First-principles data

Task: estimate the DFT-r2SCAN result for Ag incorporated on the Zn sublattice in ZnInPS [R3m, no. 160] (sublattice concentration 1/7).
Answer: lattice constant a 4.024 Å, lattice constant c 19.72 Å, average nearest-neighbor distance at the 4-coordinate dopant site 2.563 Å and volume change per atom 0.500 %

Q: What does DFT-r2SCAN give for Pb2Sn4S3Se3 [P-3m1]?
A: The lattice constant a is 4.214 Å and the lattice constant c is 20.66 Å.

Task: estimate the DFT-r2SCAN result for W incorporated on the Sc sublattice (5-fold site) in Sc2Te [I4/mmm, no. 139] (sublattice concentration 1/20).
Answer: lattice constant a 4.144 Å, lattice constant c 15.82 Å, average nearest-neighbor distance at the 5-coordinate dopant site 2.860 Å and volume change per atom -0.046 %

Task: estimate the DFT-r2SCAN result for Au incorporated on the Pb sublattice in RbPbAs [P6_3mc, no. 186] (sublattice concentration 1/8).
Answer: lattice constant a 4.344 Å, lattice constant c 12.92 Å, average nearest-neighbor distance at the 3-coordinate dopant site 2.530 Å and volume change per atom -1.247 %

Q: What does DFT-r2SCAN give for Zn substituting for Ga in LaRu2Ga3 [P6/mmm] (1 in 18)?
A: The lattice constant a is 5.509 Å, the lattice constant c is 4.070 Å, the average nearest-neighbor distance at the 8-coordinate dopant site is 2.677 Å and the volume change per atom is -0.192 %.

Task: estimate the r2SCAN+D3(BJ) result for Zn incorporated on the Al sublattice in AlBNP [R3m, no. 160] (sublattice concentration 1/13).
Answer: lattice constant a 3.149 Å, lattice constant c 15.91 Å, average nearest-neighbor distance at the 3-coordinate dopant site 2.043 Å and volume change per atom 0.235 %

Task: estimate the DFT-r2SCAN result for beta-diniobium carbide.
Answer: lattice constant a 5.432 Å, lattice constant c 4.948 Å, mass per unit volume 7.795 g cm⁻³, mean nearest-neighbour distance 2.188 Å and shortest interatomic distance d_min 2.186 Å
As measured, it has a = 5.417, c = 4.972 Å (hexagonal). As measured, Nb2C (phase not stated) has a density of 7.8 g/cm³.

Q: What does DFT-r2SCAN give for In8PAs6Sb [Pmm2]?
A: The lattice constant a is 8.688 Å, the length of lattice vector b is 8.693 Å and the lattice constant c is 6.123 Å.

Task: estimate the DFT-HSE06 result for Br incorporated on the I sublattice (site 2 of 2) in Rb2InBiI6 [R3, no. 146] (sublattice concentration 1/24).
Answer: lattice constant a 8.821 Å, lattice constant c 22.15 Å, average nearest-neighbor distance at the 2-coordinate dopant site 3.063 Å and volume change per atom -0.593 %

Task: estimate the DFT-HSE06 result for Ag incorporated on the Mn sublattice in MnBiVO5 [P1, no. 1] (sublattice concentration 1/4).
Answer: lattice constant a 5.298 Å, length of lattice vector b 7.163 Å, lattice constant c 7.066 Å, average nearest-neighbor distance at the 6-coordinate dopant site 2.509 Å and volume change per atom 1.254 %

Task: estimate the DFT-PBEsol result for a (0001) film of Zr2CuZn6 (about 11 Å thick (on the ordered crystal's own axes)).
Answer: lattice constant a 5.385 Å, mean nearest-neighbour distance 2.532 Å and geometric thickness (center to center of the outermost atoms) 9.183 Å

Q: What does DFT-r2SCAN give for BaS6 [C2/c, no. 15]?
A: The lattice constant a is 10.32 Å, the length of lattice vector b is 8.451 Å, the lattice constant c is 9.344 Å, the mass per unit volume is 2.816 g cm⁻³, the mean nearest-neighbour distance is 2.193 Å and the β (conventional cell) is 107.4 °.